Simulation summary

compound & space group & case & theory & result \\
\hline
beta-YF$_3$ & - & - & r2SCAN & lattice contribution to the thermal conductivity at room temperature, maximized over direction (Boltzmann equation, r2SCAN functional) 4.98 W/(m K) \\
K$_8$Sr$_4$Hg$_4$BiSb$_3$As$_4$ & Pm & - & r2SCAN+rVV10 & ΔH$_f$ -0.7 eV per atom \\
ScIr$_3$B & Pm-3m & - & r2SCAN & density 15.05 g/cc; decomposition energy ΔE$_d$ (compound minus competing phases) 92 meV atom⁻¹; crystal binding energy relative to isolated atoms 7.02 eV per atom; N(E$_F$) 0.42 per eV per atom \\
CdSnTe2 & I-42d & - & r2SCAN+rVV10 & calculated bandgap 0.5 eV \\
Fe$_8$Co$_2$Ga & C2/m & - & r2SCAN & magnetization M 2.3 Bohr magnetons per atom \\
Li$_3$Ti$_5$N$_8$ & R-3m & - & r2SCAN & bulk modulus B$_0$ 201 GPa \\
Cs2Si2Te2S3 & P213 & (111) surface & r2SCAN+rVV10 & surface energy γ 0.2 J/m^2 \\
ordered Hg$_{0.5}$Cd$_{0.5}$O & C2/m & - & r2SCAN+rVV10 & ΔH$_f$ -0.9 eV per atom \\
FeZn$_3$ & R-3m & u: 6.6, double counting: fixed, bands: pbesol, kelvin: 600 & PBEsol+DMFT at 600 K with U = 6.6 eV and a fixed double counting, paramagnetic, with an assumed rate for phonons & paramagnetic-state electrical resistivity at 600 K from dynamical mean-field theory 152 μΩ·cm; paramagnetic DMFT Seebeck coefficient at 600 K -45 uV/K \\
KFeSiO$_4$ & P2$_1$ & - & r2SCAN+U+rVV10 & magnetization M 0.0 Bohr magnetons per atom \\
stannite Cu$_2$CdSiTe$_4$ & I-42m & temperature: 300, mass of: Cd, mass: 52.0 & Boltzmann equation in r2SCAN, with Cd's mass set to 52 & orientation-averaged phonon thermal conductivity at room temperature from the Boltzmann transport equation using r²SCAN and a modified mass for one element 5.77 W/(m K); maximum directional κ$_L$ at room temperature from the r2SCAN phonon Boltzmann transport equation with one element's mass modified 6.21 W/(m K); lattice thermal conductivity along the least conductive direction at room temperature (BTE, r2SCAN, one element's atomic mass modified) 4.89 W/(m K); ratio of κ$_{ph}$ along the most conductive direction to that along the least conductive at room temperature with one element assigned a different mass (Boltzmann transport, r²SCAN meta-GGA) 1.27; r2SCAN BTE isotope-pure κ$_{ph}$ at room temperature, averaged over directions, with one element assigned a different mass 5.87 W/(m K); mean relative phonon linewidth at room temperature (BTE, r2SCAN, one element's mass changed) 1.35 % \\
AlRhO$_3$ & R3m & - & r2SCAN & lattice thermal conductivity along the a axis at room temperature from the Boltzmann transport equation with r2SCAN 111.92 W/(m K); component of the lattice thermal conductivity tensor along b at room temperature (DFT-r2SCAN, BTE) 111.92 W/(m K); κ$_{ph}$ ∥ c (300 K, BTE, r2SCAN) 47.58 W/(m K); phonon MFP at 50% of cumulative κ$_L$ at room temperature from the Boltzmann transport equation with r2SCAN 116.7 nm; mean κ$_{lat}$ at room temperature with no phonon–isotope scattering (r2SCAN phonon BTE) 90.58 W/(m K); four-phonon (4ph) share of scattering among the phonons responsible for heat transport at room temperature from the Peierls–Boltzmann equation in r2SCAN 1.9 % \\